Computed values

Compound; Space group; Case; Method; Result
4H-SiC; -; scandium incorporated on the silicon sublattice paired with vanadium incorporated on the silicon sublattice, 4H polytype, charge +1, spin 1/2, on the quasi-cubic site of Si and the quasi-cubic site of Si, about C1 symmetry, nucleus: C with 4 Si at 1.90 to 1.95 Å and 1 Sc at 2.94 Å, 3.17 Å from the atom with the most spin; PBEsol on HSE06 geometries; "A_iso(¹³C) 3.17 MHz; axial component b of the carbon-13 hyperfine tensor (A∥ = a + 2b) 3.45 MHz; local spin population from Voronoi analysis 0.031 electrons"
C; Fd-3m; Be on C's site next to O on C's site, charge +1, spin 1/2, about Cs symmetry, nucleus: C with 4 C at 1.53 to 1.55 Å, 4.02 Å from the atom with the most spin, mean of 2 alike; hybrid DFT (HSE06); "A_iso(¹³C) 6.85 MHz; axial component b of the carbon-13 hyperfine tensor (A∥ = a + 2b) 3.55 MHz; local spin population from Voronoi analysis 0.023 electrons; N_s↑ − N_s↓ in the atom's PAW sphere 0.001 electrons; atomic p spin population ρ_p (PAW sphere) 0.016 electrons"